Compound  Space group  System  Theory  Remark  Net spin on the atom (in its Voronoi cell) [electrons]
silicon  -  Nb at an interstitial site, charge 0, spin 1/2, about C3v symmetry, nucleus: Nb with 10 Si at 2.45 to 2.81 Å, part of the defect and with the most spin  PBEsol on HSE06 geometries  sensitive to the k-mesh  0.212
4H-silicon carbide  -  B–C complex (B_Si–C_i), 4H polytype, charge 0, spin 1/2, on the hexagonal site of Si, about Cs symmetry, nucleus: C with 1 C at 1.52 Å and 3 Si at 1.86 to 1.99 Å, 1.52 Å from the atom with the most spin  r2SCAN on HSE06 geometries  -  0.019
monoclinic hafnia  #14  N atom occupying an O lattice site, charge 0, spin 1/2, on the O site with 3 Hf at a mean 2.08 Å, about C1 symmetry, nucleus: Hf with 6 O at 2.03 to 2.25 Å and 1 N at 2.18 Å, 2.18 Å from the atom with the most spin  r2SCAN on HSE06 geometries  this charge is never the stable one  -0.007
β-silicon nitride  -  Mg atom occupying a Si lattice site, charge -1, spin 1/2, about Cs symmetry, nucleus: Si with 4 N at 1.73 to 1.74 Å, 3.34 Å from the atom with the most spin, mean of 4 alike  DD-PBE0 on HSE06 geometries  -  0.000